| compound | space group | functional | remark | mixing energy relative to ZrO2 and SnO2 in the P42/nmc structure [meV/atom] |
|---|---|---|---|---|
| zirconium tin oxide (ZrSn3O8) | I-42m | MACE-MPA-0+D3(BJ) (machine-learned potential) | doubtful: the cell and its end members may not have kept one structure | 8.325 |